Calculated properties

We ran r²SCAN+rVV10 on the copper germanide (100)/zirconium tritelluride (001) interface and found that its interfacial work of separation is 0.696 J/m2, its minimum atom–atom distance between film and substrate is 2.69 angstrom and its Φ(film) − Φ(substrate) is -0.154 eV.

When the tin diselenide/MoxW1−xTe2 (x = 0.5) vdW heterojunction is calculated with r²SCAN+rVV10 with HSE06 band edges (remark: unreliable, as it has next to no gap; this method failed a lab check: barrier for holes), the hole barrier from the bottom layer into the top layer is 1.25 eV.